compound & space group & case & method & remark & result \\
\hline
HfPtSe4 & C2/m & +2% biaxial strain in the (100) plane, other dimensions held & HSEsol & - & computed band gap 0.6 eV \\
MoN & F-43m & - & PET-OMAD-S (machine-learned potential) & doubtful: it includes the strain energy of another functional's geometry & energy relative to the P63mc structure 411.8 meV/atom \\
Y2Sc5GaN8 & P4/mmm & -2% biaxial strain in the (001) plane & HSE06 & - & computed smallest direct gap 1.089 eV \\
glaserite K$_{3}$NaO$_{8}$S$_{2}$ & - & +1.2% biaxial strain parallel to (10-10) & optB88-vdW & doubtful & hole mass (harmonic mean over directions) 4.553 m_e \\
Ga$_{2}$MgO$_{6}$Si & P-6m2 & pressure: 3 GPa & PBE+rVV10L & - & computed band gap 0.7 eV \\
Cd2AuAg & Fm-3m & - & PET-OMAD-S (machine-learned potential) & without LO-TO splitting & highest zone-center phonon 132 cm⁻¹ \\
GaInS$_{2}$ & P-6m2 & - & rev-vdW-DF2 & - & volume 24 Å³ per atom \\
Mo$_{3}$N$_{4}$W & P-6m2 & - & LDA & - & volume 10 Å³ per atom \\
LiNiOS & R3m & at 16 GPa & WC & - & density of states within about 0.2 eV of the Fermi level 0.480 states/eV per atom; mean Fermi velocity 3.112 10⁵ m/s \\
CaO$_{4}$Zn$_{3}$ & Amm2 & - & PBE0@PBE & - & computed smallest direct gap 3.647 eV \\
Zn2ScAl3O8 & R-3m & - & GGA-PBEsol & - & bulk modulus 186 GPa \\
Na2CoGaO4 & C2/m & - & r²SCAN & - & lowest optical phonon at the zone centre (negative if imaginary) 187.8 cm⁻¹ \\